Calculated properties

Within r2SCAN with the gap of HSE06, with independent particles, rutile (titanium dioxide) is found to have an extinction coefficient k of the film at 633 nm of 0.00 and a n (film, λ = 633 nm) of 2.55.